Calculated properties

PBEsol+SOC predicts that Ir2Pd2CoNi3Si4 (Fmm2, No. 42) (remark: doubtful: it includes the strain energy of another functional's geometry) has an E_mix (ref. IrPdNi2Si2 and IrPdCo2Si2, both P4mm) of -3.961 meV/atom.